First-principles data

m-HfO2, Y_Hf-Al_Hf pair, charge -2, atom: Y with 7 O at 2.16 to 2.42 Å, part of the defect by HSE06 ΔSCF on r2SCAN geometries (remark: such values missed their lab check, which had only other elements) -> Y 3d core-level binding energy shift relative to substitutional Y on the Hf site in charge state -1 0.07 eV
tetragonal HfSiO4 in I4_1/amd, V_O-Y_Hf pair, charge +1, atom: Y with 7 O at 2.15 to 2.37 Å, part of the defect by PBEsol ΔSCF on r2SCAN geometries (remark: such values missed their lab check, which had only other elements) -> Y 3d core-level binding energy shift relative to substitutional Y on the Hf site in charge state -1 1.01 eV
alpha-Al2O3 in R-3c, Y on Al's site next to Y on Al's site, charge 0, atom: Y with 9 O at 2.05 to 3.06 Å, part of the defect by HSE06 ΔSCF on r2SCAN geometries (remark: such values missed their lab check, which had only other elements) -> Y 3d core-level binding energy shift relative to substitutional Y on the Al site in charge state 0 0.05 eV
cubic Y2O3, V_O-Si_Y pair, charge -1, on the Y site with 6 O at 2.25 to 2.33 Å, atom: Y with 5 O at 2.14 to 2.38 Å, 2.4 Å from the defect by PBEsol ΔSCF on r2SCAN geometries (remark: such values missed their lab check, which had only other elements) -> Y 3d XPS chemical shift vs. the equivalent site in the defect-free crystal -0.44 eV, Y 3d binding energy minus its site-averaged value in the defect-free lattice -0.47 eV